DFT results

r2SCAN+SOC predicts that Sn4CuPt3Ba2 (P-4m2) (external pressure of 0.5 GPa) has a density of electronic states g(E) within roughly 0.2 eV on either side of the Fermi level of 0.471 states/eV per atom. DFT-HSE06 predicts that ordered Hf0.25Ti0.75O2 (Immm) (+1.6% uniaxial deformation along [100]) has a computed Eg^dir of 3.750 eV, a directional harmonic mean hole mass ⟨1/mh*⟩⁻¹ of 1.948 mₑ, an E_strain of 3.476 meV/atom and an applied uniaxial stress (σ > 0 for tension) of 6.358 GPa.